DFT results

gaseous ZrMe3, name: trimethylzirconium; ωB97M-V without VV10//ωB97X-D3(BJ); μ: 0.95 D